DFT results

Within r2SCAN+rVV10, Pca21 HfO2(100) on I-42d SiO2(110) is found to have a minimum atom–atom distance between film and substrate of 1.63 angstrom and an interfacial dipole of -1.04 eV.
Within r2SCAN+rVV10, Hf(10-10) [P63/mmc] grown on BaGeF6(01-12) [R-3m] is found to have a minimum atom–atom distance between film and substrate of 2.04 angstrom and an interfacial dipole of 0.487 eV.
TbHg(100) [Pm-3m] grown on InGaAs2(001) [P-4m2] [zincblende (100)] was studied in r2SCAN+rVV10, where its minimum atom–atom distance between film and substrate equals 2.76 angstrom and its interfacial dipole equals -0.895 eV.
Pm-3m ZrIr3(111) on P4/ncc Sr3SiO5(110) was studied in r2SCAN+rVV10, where its minimum atom–atom distance between film and substrate equals 1.96 angstrom and its interfacial dipole equals 2.06 eV.